- Ta$_{2}$SnMg$_{2}$O$_{8}$ (C2/c): r2SCAN shifted to the HSE06 gap refractive index at 589 nm for light polarized along b 2.13, index of refraction at 589 nm for light polarized 17° from the c-axis 2.15, n (λ = 589 nm, E at 19° to a) 2.23
- NaCaYCl6 (P-31c): r2SCAN+rVV10 m$_{e}$* in the ab plane 1.4 mₑ, electron effective mass along the c axis 4.2 mₑ